[HSE06 hybrid DFT] GaN, interstitial H atom, total spin moment of 1 μB in the 0 charge state and 0 μB in the -1 charge state (remark: one charge is never the lowest (negative U); such values missed their lab check): structural relaxation energy of the q = 0 state from the atomic positions of the q = -1 state = 0.88 eV, HR factor, q = 0, starting at the q = -1 geometry = 21, effective phonon energy ħΩ in charge state 0, along the 0/-1 configuration coordinate = 37 meV, structural relaxation energy of the q = -1 state from the atomic positions of the q = 0 state = 1.06 eV, HR factor, q = -1, starting at the q = 0 geometry = 23, effective phonon energy ħΩ in charge state -1, along the 0/-1 configuration coordinate = 44 meV
[PBEsol ΔSCF on r²SCAN geometries] amorphous HfO2/amorphous SiO2 stack sandwiched between TiN(001) electrodes with 1.7 additional oxygen atoms/nm², Hf atom (bonded to 5 O at 1.97 to 2.27 Å and 1 N at 2.17 Å; 2.2 Å into the amorphous HfO2 from the electrode's outer plane) in a stack (remark: atoms' shifts narrowly missed their lab check; one small model of the interface; a final state screened by an electron from the metal, up to 1 eV under the poorly screened one; the oxide's binding energies are probably too high): ΔEB(Hf 4f) relative to HfF4 vapor (solid referred to the Fermi level, vapor to the vacuum level) = -9.02 eV
[optB88-vdW//rev-vdW-DF2] *CH3C(N)CH2O → *CH3C(CH2)N + *O over Cu(111) (remark: the same calculation in rev-vdW-DF2 missed its lab check): Ea from the adsorbed reactant = 1.10 eV
[RPBE-D3//r²SCAN+rVV10] trisilylamine adsorbed on Si0.5Ge0.5(100)-(2×1), with one Cl on each dimer atom, coverage 0.82 per nm², reacted: split into Si3NH8Cl (with Cl from the surface, unbound) and H (on Ge), 1 Si-H bond opened (remark: not checked against measurements; one random arrangement of the alloy; other products may be lower): ΔE_ads, reactive, from the gas phase (exothermic < 0) = -0.76 eV
[ωB97M-V//ωB97X-D3(BJ)] gaseous Pt(acac), name: (acetylacetonato)platinum: Pt 5d contribution to the hole orbital after ionisation without geometry relaxation = 60 %, O 2p contribution to the hole orbital after ionisation without geometry relaxation = 30 %, vacated-MO fraction outside the free atoms' occupied AO shells (vertical ionization) = 4 %, RMS radius of the orbital vacated by vertical ionization = 1.6 Å
[ωB97X-D3(BJ)] gas-phase formation of AlClF2 and SiCl3F from AlF3 and SiCl4 via ligand exchange: ΔS of reaction at 1 bar and 298 K = 21.5 J/(mol K), ZPE correction to ΔH_rxn = 0.8 kJ mol⁻¹
[r²SCAN+rVV10 on rescaled rev-vdW-DF2 geometries] one arsenic atom incorporated on the aluminum sublattice of NiAl at 4.2 Å below the Al/Ni-terminated (110) face (remark: the same calculation in rev-vdW-DF2 missed its lab check on pure metals): formation energy of substitutional As at the Al site relative to AsH3(g) − 3/2 H2(g) and Al(s) = 1.19 eV
[RPBE//rev-vdW-DF2] an adlayer of CH3 on Pt(111), 1.29 nm² cell: average adsorption energy per adsorbate at a coverage of 0.8 nm⁻² (negative if bound) = -1.75 eV, average adsorption energy per adsorbate at a coverage of 3.1 nm⁻² (negative if bound) = -1.73 eV, average adsorption energy per adsorbate at a coverage of 4.7 nm⁻² (negative if bound) = -1.68 eV, average adsorption energy per adsorbate at a coverage of 6.2 nm⁻² (negative if bound) = -1.60 eV, average adsorption energy per adsorbate at a coverage of 7.8 nm⁻² (negative if bound) = -1.46 eV, average adsorption energy per adsorbate at a coverage of 9.3 nm⁻² (negative if bound) = -1.27 eV
[ωB97M-V//ωB97X-D3(BJ)] gas-phase dissociation Ir(C5Me5)(CO)2 → Ir(C5Me5)(CO) + CO (remark: not checked against measurements; a ground state's spin is unsure): bond dissociation energy (BDE) at 0 K = 2.76 eV
[LAK on r²SCAN geometries] amorphous Ga-Zn-O with Ga:Zn = 2:1, O atom (bonded to 2 Ga; 2.78 Å from the defect) at an O vacancy holding one H (charge +1; as H on metal; the missing O was bonded to 3 Ga; nearest metals Ga at 1.9 Å, Ga at 2.4 Å, Ga at 2.6 Å, Ga at 3.0 Å and Zn at 3.3 Å) (remark: such values missed their lab check; a learned potential made the glass; includes a lasting rearrangement of the glass): C_Q (e²qQ/h) of ¹⁷O = -5.02 MHz
[B3LYP-D4/C-PCM] the aqueous oxidation of the Si-Ge bond of SiH2F-GeH3 (a cluster model of SiGe) by H2O2, 3 further explicit waters, etchant at 1 mol/L, multistep oxidation (remark: this method missed its lab check; ωB97M-V's barriers for Ge and SiGe are far above those from measured etch rates): Gibbs free energy at 25 °C of the upper point relative to the lower point (points taken from the ωB97M-V barrier) = 72.7 kJ mol⁻¹
[harmonic transition-state theory on RPBE//rev-vdW-DF2] loss of one H atom from adsorbed CH3NCH to the Co/Si-terminated CoSi(100) surface, leaving CH3NC* and H*: base-10 logarithm of the forward reaction rate constant in s⁻¹ at 200 °C = 6.4, base-10 logarithm of the forward reaction rate constant in s⁻¹ at 300 °C = 7.9, base-10 logarithm of the forward reaction rate constant in s⁻¹ at 400 °C = 8.9, log10(k_rev/s⁻¹) at 300 °C, per site at unit coverages = 5.8
[r2SCAN meta-GGA] interstitial H in amorphous In-Ga-Zn oxide (In:Ga:Zn = 1:3:6), charge -1, as a hydroxyl whose O is bonded to Zn at 1.97 Å, Zn at 2.18 Å, In at 2.20 Å, with the next O 2.25 Å from H (remark: a learned potential made the glass; this method's wavenumbers just missed their lab check): harmonic O-H stretching frequency = 3609 cm⁻¹, R_O-H = 0.974 Å, net charge on H by Bader partitioning = 0.59 e
[CCSD(T)//ωB97X-D3(BJ)] Pt(CO)2⁺ + H2O + 2e⁻ channel in electron ionization of gas-phase Pt(CO)2(OH2) (remark: not checked against measurements): minimum energy thermochemically required for the reaction at 0 K = 9.12 eV
[B3LYP-D4/C-PCM] the second transition state in the aqueous cleavage of the Si-O bond of Si(OSiH3)2(OH)-OSiH3 (a cluster model of SiO2) by water (helped by F⁻), 3 further explicit waters, etchant at 1 mol/L, associative path; at this point: 2 H transfers: interatomic distance r(Si-O) for the bond to the departing group = 1.679 Å, imaginary frequency (absolute value) = 544 cm⁻¹
[PBEsol + Boltzmann transport with a constant mean free path] trigonal Cu3P (space group P-3m1, no. 164), structure optimized with r2SCAN (remark: the same calculation in r2SCAN missed its lab check; the lattice has imaginary phonons at 295 K in one or more functionals): 295 K Hall concentration (unsigned, from the mean Hall coefficient) = 3.86 ×10²² cm⁻³, 295 K Hall mobility per nm of MFP = 1.23 cm²/Vs
[GGA-PBEsol] diffusion of the interstitial H in bulk CsCl-type IrAl (remark: not checked against measurements): activation barrier for migration = 0.56 eV
[r²SCAN+rVV10] a 3-atom Ni cluster on TiN(111), with a full layer of NH in the places of the next N, lowest heaped or upright form (remark: an idealized termination): shortest Ni-Ni distance in the cluster = 2.34 Å, nearest-neighbor distance to a surface N atom = 1.90 Å, net atomic charge summed over the cluster, Bader method = 0.66 e, cluster net spin magnetic moment from Hirshfeld analysis = 2.7 μ_B, adhesion energy from a single-point free-cluster reference at the supported geometry (positive if bound) = 4.34 eV
[scalar-relativistic LDA] an isolated pair of neutral Cd and Ta atoms, lowest electronic state found, classical scattering by the repulsive part of the potential, by centre-of-mass energy (remark: not checked against measurements): σMT(E = 100 eV) = 5.24 Å², σMT(E = 300 eV) = 3.40 Å², σMT(E = 1000 eV) = 1.99 Å², σMT(E = 3000 eV) = 1.13 Å²
[r2SCAN meta-GGA] amorphous In-Ga-O with In:Ga = 2:1, In atom (bonded to 6 O; 2.69 Å from the defect) at interstitial H (charge +1; as a hydroxyl; nearest metals Ga at 2.5 Å, Ga at 2.6 Å, In at 2.7 Å, In at 2.8 Å and In at 2.9 Å) (remark: not checked against measurements; a learned potential made the glass; without the cell's charged background, about 0.2 eV higher per unit of positive charge; with the core hole its sign may differ): initial-state contribution to the In 1s binding energy shift from the average over In atoms in the defect-free film = 0.34 eV, initial-state In 1s core-level binding energy shift relative to the same atom in the defect-free structure = -0.16 eV
[rev-vdW-DF2] reaction Ru(dmpd)2* → Ru(CH3C(CH)CHC(CH2)CH3)(dmpd)* + H* on Ru(0001) precovered with 3.8 NH per nm², 1.59 nm² cell, dmpd: 2,4-dimethylpentadienyl (remark: this method missed its lab check on clean surfaces' barriers; the barrier may be too low, as DFT didn't follow the whole path; any barrier to entering the layer is left out): transition-state energy referenced to the vapour-phase reactant = -0.15 eV
[HSE06 hybrid DFT] missing O atom with H added, near the boundary of amorphous SiO2 on amorphous InGaZnO4 (model 2), at a depth of 6.4 Å in amorphous InGaZnO4 from interface 2 (remark: one site in one model; shallow levels aren't counted; the passivant doesn't stay bonded at the defect; includes a wider rearrangement of the stack): charge state stable throughout the band gap of amorphous InGaZnO4 = 3 e
[r²SCAN-D4//ωB97X-D3(BJ)] gaseous FeBr(CO)4, name: bromotetracarbonyliron (remark: not checked against measurements; the double hybrid and the other functionals disagree): EA_vert = 2.05 eV, EA (adiabatic) = 2.88 eV, vertical electron detachment energy of the anion = 3.54 eV
[r²SCAN + Boltzmann transport] trigonal Pd2In3 (space group P-3m1, no. 164) (remark: this method missed its lab check): phonon-limited electrical resistivity along a at 373 K = 9.77 μΩ-cm, electron-phonon resistivity at 373 K along [001] = 15.0 μΩ-cm, direction-averaged phonon-limited resistivity at 373 K = 11.1 μΩ-cm
[r2SCAN meta-GGA] Σ5 (310)[001] symmetric tilt grain boundary in bcc Nb (remark: this method missed its lab check): GBE = 1.189 J m⁻², area-normalised excess volume = 0.21 Å
[r²SCAN on r²SCAN+rVV10 geometries] Mo(110) (clean surface), reacted Mo(C6H6)2 (split into C12H11Mo (on Mo) and H (on Mo)), adsorbate coverage of 0.89 per nm² (remark: other products may be lower): work function Φ of the adsorbate/substrate system = 3.29 eV
[r²SCAN+rVV10] a-Si3N4 with 4.3 NH2/nm² and 4.3 NH/nm², MoO2Cl2 adsorbed on a full inhibitor layer of benzenethiol (bound by PhSH + NH2* → C6H5S* + NH3; 3.4 per nm²), less one molecule per cell,, 1.16 nm² supercell (remark: not checked against measurements; one patch of a glass that a learned potential made; the slab has a lower form): adsorption energy for molecular (undissociated) adsorption, negative if favorable = -1.03 eV
[r²SCAN+rVV10] one Cu adatom at the A step of Rh(111), the step with a square microfacet (remark: this method missed its lab check on metal adatoms; the slab's magnetism may be an artefact): adatom adsorption energy at the lower step edge, referenced to the isolated atom (negative if bound) = -4.324 eV
[PBEsol on rescaled r²SCAN geometries (VASP)] Ge (space group Fd-3m), B on Ge's site at the intrinsic stacking fault on (111), charge -1 (remark: not checked against measurements): E_seg at the site nearest the fault plane, negative for binding = 0.075 eV, segregation energy at the lowest-energy site near the fault (negative = bound) = 0.014 eV
[ωB97M-V//ωB97X-D3(BJ)] gaseous Sn(OH)2, name: dihydroxotin (remark: not checked against measurements): vertical IP = 9.87 eV, adiabatic ionization potential = 9.47 eV, EA_vert = 0.27 eV, EA (adiabatic) = 0.51 eV, vertical electron detachment energy of the anion = 0.82 eV
[PBEsol ΔSCF on r²SCAN+rVV10 geometries] hydroxylated monoclinic HfO2(-111), with 2.3 terminal OH and 2.3 bridging OH per nm², surface Hf atom (bonded to 6 O, and to F of the adsorbate; 1.9 Å below the adsorbate-free surface's top heavy atom; one of 2 alike) beside intact adsorbed octafluorocyclobutane, coverage 0.76 per nm² (remark: its lab check passed, but had no case like this; less sure for a transition metal in a compound): XPS chemical shift of Hf 4f7/2 from the substrate component = 0.19 eV
[harmonic transition-state theory on rev-vdW-DF2] the reaction CH3CH2OH* → CH2CH2OH* + H* on Ni(111) (remark: this method missed its lab check on barriers): base-10 logarithm of the forward reaction rate constant in s⁻¹ at 200 °C = 5.1, base-10 logarithm of the forward reaction rate constant in s⁻¹ at 300 °C = 6.3, base-10 logarithm of the forward reaction rate constant in s⁻¹ at 400 °C = 7.1, log10(k_rev/s⁻¹) at 300 °C, per site at unit coverages = 7.6, log10 of the reactive sticking coefficient at 300 °C = -4.6